Calculated properties

BaAuSbSe3 [P21/m]; DFT (PBEsol); formation energy: -0.78 eV per atom
CdHg2SeTe2 [Imm2]; DFT (PBEsol); lowest optical phonon at the zone centre (negative if imaginary): 18.54 cm⁻¹
cubic perovskite BaMoO3 [Pm-3m], Te substituting for Mo, 1 in 8; r2SCAN meta-GGA; lattice constant a: 4.074 Å; change in volume per atom: 2.721 %
Y4ScS4 [I4/m], (110) surface plane, 11.9 Å film; HISS; work function: 2.56 eV